Crystal & Space group & Theory & Remark & Energy of mixing from La2O3 and Y2O3 in the P-3m1 structure [meV/atom] \\
\hline
monoclinic lanthanum yttrium oxide & C2/m & DFT (PBEsol) & doubtful: the cell and its end members may not have kept one structure & 25.10 \\